Calculated properties

With HISS, we obtain for Hf2Pd9Bi in P4/mmm an average DOS within approximately ±0.4 eV of the Fermi level of 0.279 states/eV per atom.

Calculations on tetragonal aluminum monoxycarbide in #122 with GAM yield an effective mass of electrons of 0.40 m_e.

Calculations on a nanosheet of H2 Li1 N1 with LAK yield a conduction band minimum below the vacuum level of 1.29 eV.

Calculations on Zn(Al) (4-fold site) in orthorhombic Al2 Ba1 Pt2 in #67 (site fraction 1/12) with DFT-r2SCAN yield an average DOS within approximately ±0.4 eV of the Fermi level of 0.510 states/eV per atom.

With OFR2, we obtain for orthorhombic Co1 Pd1 Pt7 in #42 an average DOS within approximately ±0.4 eV of the Fermi level of 1.147 states/eV per atom, a spin polarization around the Fermi energy of -13.11 % and a maximum spin magnetic moment on a single atom of 2.153 μB.

With MACE-MPA-0 (machine-learned potential), we obtain for monoclinic Ga2 In1 P3 (1 0 0) in #5 (11.8 Å thick film) a γ_surf of 0.65 J m-2.

With PET-OMat-S+D3(BJ) (machine-learned potential), we obtain for cubic As4 Hf4 Ir3 Rh1 in #215 a bulk modulus B0 of 156 GPa.

With DFT-r2SCAN, we obtain for W(In) in cubic indium disilicate in #227 (site fraction 1/8) a substitution energy E_sub of 2.52 eV.

With MS-B86bl, we obtain for N(i)^× in tetragonal As3 Cu4 Ge1 Sr2 in #115 (supercell of 30 atoms) an average DOS within approximately ±0.4 eV of the Fermi level of 0.303 states/eV per atom.

Calculations on the (10-10) surface of Y3Co2 in P-3m1 (11.9 Å film) with DFT-HSE06 yield an average DOS within approximately ±0.2 eV of the Fermi level of 0.525 states/eV per atom.

With DFT-HSE06, we obtain for a neutral Te vacancy (site 4 of 5) in MgCd5STe5 in P3m1 (36-atom cell, from the pure elements) (remark: doubtful: it includes the strain energy of another functional's geometry) a formation energy of 3.02 eV.

Calculations on Ca(Au)^× (next to 10 Au and 2 Ca) in cubic Au7 Ca1 in #225 (supercell of 32 atoms) with DFT-r2SCAN yield an average DOS within approximately ±0.4 eV of the Fermi level of 0.306 states/eV per atom.